formula & space group & theory & Ti 3d partial density of states at the Fermi level per eV per Ti atom & C 2p partial density of states at the Fermi level per eV per C atom & O 2p partial density of states at the Fermi level per eV per O atom & N 2p partial density of states at the Fermi level per eV per N atom \\
\hline
C$_3$N$_3$OTi$_8$ & R-3m & DFT (r2SCAN) & 0.95 & 0.11 & 0.068 & 0.14 \\